DFT results

[HSE] Ca6CeO8 (Fm-3m): volume = 15.1 Å³ per atom
[r²SCAN] intermetallic YbCo2Al9 (#191): net moment = 0.00 μB per atom
[r2SCANh] Bi2Ti2O7 (bismuth titanium oxide) (#144): computed least direct gap = 3.76 eV, computed band gap with spin-orbit coupling = 3.60 eV, density = 7.32 g/cm³, energy above competing phases = 24 meV/atom [experiment: Bi2Ti2O7 (Fd-3m): band gap 3.0 eV; Bi2Ti2O7 (pyrochlore, Fd-3m): band gap 2.8 eV (approximate)]
[HSE] GaAl2Sb3 (gallium aluminum antimonide) (#9): computed least direct gap = 1.58 eV
[r²SCAN] Sc3B4O (#166): volume = 10.3 Å³ per atom
[r²SCAN] tetragonal Mo2B (I4/mcm), (101) surface: work function = 4.02 eV
[phonons at Γ and the response to a field (r2SCAN)] CdZnSbAs (P21/c): static permittivity, as AMSET was given it = 28.8, polar phonon's effective energy = 13 meV
[r²SCAN] Ba2YAlO5 (barium yttrium aluminum oxide) (#14), temperature: 300: lattice thermal conductivity along c at 300 K by the Boltzmann equation in r2SCAN = 1.67 W/(m K)
[r2SCAN+rVV10] chalcopyrite MgSnAs2 (#122), temperature: 300: lattice thermal conductivity in its best direction at 300 K by the Boltzmann equation in r2SCAN = 13.47 W/(m K), mean lattice thermal conductivity with one isotope of each element at 300 K by the Boltzmann equation in r2SCAN = 13.34 W/(m K), share of the heat-carrying phonons' scattering that is by four-phonon collisions at 300 K by the Boltzmann equation in r2SCAN = 10.6 %, free path beyond which half of the heat is carried at 300 K by the Boltzmann equation in r2SCAN = 283.8 nm, lattice thermal conductivity along a at 300 K by the Boltzmann equation in r2SCAN = 12.89 W/(m K), lattice thermal conductivity along b at 300 K by the Boltzmann equation in r2SCAN = 12.89 W/(m K)
[r²SCAN] ramsdellite TiO2: density = 3.90 g/cm³, energy above competing phases = 57 meV/atom, cohesive energy = 6.72 eV/atom [experiment: density 3.87 g/cm³ (TiO2-R (ramsdellite)); TiO2 (phase not stated): cohesive energy 435 kcal/mol]
[r2SCAN+rVV10] (C2H6)(CH4)(HCl)2(PClF2) (#1), (010)-oriented surface (remark: perhaps lowered by a distortion): surface energy = 0.08 J/m²
[HSE06+D3] CuNb2HS4 (#51): volume = 14.8 Å³ per atom
[r²SCAN] intermetallic FeNiPt (10-10) surface (#151): surface energy = 2.14 J/m²
[r²SCAN] GaAlTiO5 (Amm2): net moment = 0.00 μB per atom
[r2SCAN+rVV10] Na6LiSc14As7S14 (#148): shear modulus = 41 GPa, Young's modulus = 101 GPa
[PBEsol, Reuss's bound at 300 K] L10 NiZn: Reuss bulk modulus at 300 K by PBEsol = 162.7 GPa
[Boltzmann equation in PET-MAD, on a structure that the potential relaxed and DFT didn't] GaAl3N4 (gallium aluminum nitride) (#215), temperature: 300, grain: 20: mean lattice thermal conductivity at 300 K by the Boltzmann equation in a learned potential = 119.57 W/(m K), lattice thermal conductivity in its best direction at 300 K by the Boltzmann equation in a learned potential = 119.57 W/(m K), lattice thermal conductivity in its worst direction at 300 K by the Boltzmann equation in a learned potential = 119.57 W/(m K), ratio of the best direction's lattice thermal conductivity to the worst's at 300 K by the Boltzmann equation in a learned potential = 1.00, mean lattice thermal conductivity with one isotope of each element at 300 K by the Boltzmann equation in a learned potential = 125.31 W/(m K), mean width of the phonons, as a share of their frequency, at 300 K by the Boltzmann equation in a learned potential = 0.25 %
[r²SCAN] Mg2HgS3 (magnesium mercury sulfide) (#43): lattice thermal conductivity in its best direction at 300 K by the Boltzmann equation in r2SCAN = 1.73 W/(m K)
[r2SCAN, of the electrons alone, at long wavelengths] InSb2S4Cl (C2/m): birefringence = 0.337, refractive index = 3.043
[HSE] CsBaAsSe4 (#62): computed band gap = 1.89 eV
[r²SCAN] Sc3Zr2Mo4C9 (R-3m): computed band gap = 0.00 eV
[r2SCAN+rVV10] LiAl3Sb2Te2 (#115): energy of formation = -0.52 eV per atom
[r²SCAN] LiAlO2 (I-42d): bulk modulus = 103 GPa
[a photodiode's simulation (drift-diffusion, with HSE06's gap and carriers and r2SCAN's spectrum)] In2Al3BiSb4 (indium aluminum bismuth antimonide) (#160), wavelength: 940, thickness: 800, diameter: 10, bias: 2.8, gap: HSE06, bands: hse06: photodiode bandwidth = 86.30 GHz, quantum efficiency at 940 nm = 81 %, bandwidth-efficiency product = 69.69 GHz, saturation current density = 31205.8 A/cm²
[r²SCAN] Zn2NF (#33) (remark: without LO-TO splitting): top optical phonon = 772 cm⁻¹
[GGA-PBEsol] SnTa2MoS6 (P6322): net moment = 0.00 μB per atom
[HSE06, of the electrons alone, at long wavelengths] Na3Li3Lu4O9 (Cm): birefringence = 0.138, refractive index = 1.763
[r²SCAN] Be2ZrO4 (Pba2): computed band gap = 3.34 eV
[r2SCAN+rVV10] Rb4Ag3O2 (rubidium silver oxide) (#150), wavelength: 633, thickness: 10: contrast of the reflectance between polarisations at 633 nm = 76 points
[r2SCAN+rVV10] Th2As3S (Pmma): energy of formation = -1.56 eV per atom
[Boltzmann equation in r2SCAN] MgBeMn2Ga4Mo3O16 (#156): share of the lattice thermal conductivity that is tunnelling between modes at 300 K by the Boltzmann equation in r2SCAN = 4.76 %, mean width of the phonons, as a share of their frequency, at 300 K by the Boltzmann equation in r2SCAN = 1.54 %
[HSE] TlBa2F7 (thallium barium fluoride) (#14): computed band gap = 5.69 eV